Simulation summary

Task: estimate the PBE with spin-orbit coupling result for Nb₂HTe₄ in R3m.
Answer: mean spin splitting at the Fermi level in PBE 108 meV